r2SCAN+rVV10 with HSE06 band edges predicts that MgPSe<sub>3</sub> (0001) on top of GaSb (110) has a ΔE<sub>v</sub> (MgPSe<sub>3</sub> relative to GaSb) of -1.97 eV and a ΔE<sub>c</sub> (MgPSe<sub>3</sub> relative to GaSb) of 0.42 eV.
r2SCAN+rVV10 with HSE06 band edges gives monolayer InSe on TaS2 (remark: this method failed a lab check: a barrier's change between two contacts, against spectra) a Schottky barrier height for electrons of 1.775 eV and a Schottky barrier height for holes of 0.637 eV.
r2SCAN+rVV10 predicts that CaGa<sub>4</sub>O<sub>7</sub> (100) on a NiO (100) substrate has a work of separation W<sub>sep</sub> of 1.93 J m⁻², a shortest film–substrate distance of 1.94 Å and an interfacial dipole of 1.39 eV.
r2SCAN+rVV10 with HSE06 band edges gives SrCuAs (0001) on top of BiF<sub>3</sub> (100) a ΔE<sub>v</sub> (SrCuAs relative to BiF<sub>3</sub>) of 4.19 eV.
r2SCAN+rVV10 predicts that Ca(111) on Ga2O3(100) (β-gallia structure) has an equilibrium interfacial distance d<sub>0</sub> of 1.07 Å.
r2SCAN+rVV10 predicts that P6/mmm YbSi2(10-11) on P-4m2 AlInP2(100) [zincblende (110)] has a shortest film–substrate distance of 2.59 Å and an interfacial dipole of -0.92 eV.
r2SCAN+rVV10 predicts that tetragonal HfO<sub>2</sub> (100) on a Sc<sub>2</sub>O<sub>3</sub> (110) substrate has a work of separation W<sub>sep</sub> of 3.33 J m⁻², a shortest film–substrate distance of 2.04 Å and an interfacial dipole of 0.26 eV.
DFT-r2SCAN predicts that Cu2Sb on c-BN(001) has an interface energy of 4.73 J m⁻².
r2SCAN+rVV10 predicts that Cd (10-10) on an InN (11-20) substrate has a shortest film–substrate distance of 2.17 Å and an interfacial dipole of -0.59 eV.
r2SCAN+rVV10 predicts that P42/mnm IrO2(110) on Cmce Ba5Sb4(100) (remark: this method failed a lab check: work of separation) has a work of separation W<sub>sep</sub> of 2.52 J m⁻².
HSE06 with spin–orbit coupling predicts that the Zn<sub>0.5</sub>Mg<sub>0.5</sub>Se<sub>0.5</sub>Te<sub>0.5</sub>–InP heterointerface grown on InP(110) (remark: this method failed a lab check: barrier for electrons) has a ΔE<sub>c</sub> (InP relative to Zn<sub>0.5</sub>Mg<sub>0.5</sub>Se<sub>0.5</sub>Te<sub>0.5</sub>) of -0.744 eV.
r2SCAN+rVV10 with HSE06 band edges predicts that tetragonal GeO<sub>2</sub> (100) on top of SnS (100) has a ΔE<sub>v</sub> (GeO<sub>2</sub> relative to SnS) of -3.55 eV and a ΔE<sub>c</sub> (GeO<sub>2</sub> relative to SnS) of -1.03 eV.
r2SCAN+rVV10 with HSE06 band edges gives a β-W (111)/BaMg<sub>2</sub>Sb<sub>2</sub> (0001) Schottky contact (remark: this method failed a lab check: a barrier's change between two metals on one substrate) a Schottky barrier height for electrons of 0.06 eV and a Schottky barrier height for holes of 1.11 eV.
r2SCAN+rVV10 with HSE06 band edges predicts that Bi<sub>2</sub>Se<sub>3</sub> (0001) on top of MgO (100) has a ΔE<sub>v</sub> (Bi<sub>2</sub>Se<sub>3</sub> relative to MgO) of 0.81 eV.
r2SCAN+rVV10 predicts that IrSi (010) on a PtAs<sub>2</sub> (110) substrate has a shortest film–substrate distance of 2.29 Å and an interfacial dipole of 0.15 eV.
r2SCAN+rVV10 gives the Re (0001)/single-layer PtS<sub>2</sub> junction a work of adhesion W<sub>adh</sub> for rigid separation of 1.885 J m⁻², a monolayer–substrate separation of 2.223 Å, a contact work function of 5.210 eV and a shift of the vacuum level caused by the 2D overlayer of 0.120 eV.